Calculated properties

Crystal  Symmetry  Case  Method  Distance between ruthenium and its closest atom in the bulk, charge 0 [Å]  Lowdin charge of Ru, bulk defect in charge state 0 [e]  Local magnetic moment of Ru in the bulk host, charge state 0 (Hirshfeld partitioning) [Bohr magnetons]  Relaxation volume Ω_rel in the bulk for charge state 0 [Å^3]
Si  Fd-3m  Ru interstitial at the interstitial-type Frank partial dislocation, Burgers vector 1/3⟨111⟩, line along ⟨110⟩, fault plane (111), core structure: 5/7 ring, with every atom fourfold, one defect per 15.4 Å of line  r²SCAN  2.44  0.22  0.96  2.2